Crystal  Symmetry  Case  Method  Remark  Result
ordered Sc$_{0.5}$In$_{0.5}$N  R$\bar{3}$m, rhombohedral  ε$_{biax}$ = +1% in the (0001) plane  MACE-MPA-0 (machine-learned potential)  -  strain energy 3.010 meV per atom; average in-plane stress (tensile positive) 3.846 GPa
PbFe$_{2}$OS$_{2}$  Pmmn, orthorhombic  -  SevenNet-0 (machine-learned potential)  doubtful: it relaxed to a cell whose proportions differ from the given one's by over 8%  volume 19.6 A^3/atom
CoFe$_{3}$B$_{4}$  Pm, monoclinic  ε$_{biax}$ = -2.4% in the (010) plane  GGA-PBE  -  cell length a 3.875 angstrom; b 3.051 angstrom; cell parameter along the c axis 5.240 angstrom; crystallographic density D$_{x}$ 7.229 g/cc; mean nearest-neighbour (NN) spacing 1.950 angstrom; minimum first-shell distance around B 1.824 angstrom
Tl3NbS2Se2  Fmm2  -3.6% biaxial strain in the (001) plane  GGA-PBEsol  -  strain energy 14.49 meV per atom; average in-plane stress (tensile positive) -2.322 GPa
Pb$_{2}$HfTiO$_{6}$  P4/mmm, tetragonal  -  GGA-PBEsol  -  formation energy per atom -2.42 eV atom⁻¹
BaFe2S4  P6322  -1% uniaxial strain along [11-20]  GGA-PBEsol  -  total magnetic moment per atom 0.00 μB/atom
Al$_{5}$PAs$_{2}$Sb$_{2}$  R3m, rhombohedral  -  PET-OMat-S (machine-learned potential)  -  Hill shear modulus 33.97 GPa; Hill-averaged Young's modulus 85.68 GPa; elastic stiffness constant C$_{11}$ 107.0 GPa; elastic stiffness constant C$_{12}$ 35.02 GPa; elastic stiffness constant C$_{13}$ 32.59 GPa; elastic stiffness constant C$_{33}$ 124.0 GPa
Cs$_{2}$ZrWCl$_{6}$  P$\bar{3}$m1, trigonal  -  GGA-PBE  -  lowest zone-centre optic mode frequency (negative when imaginary) -206.4 cm-1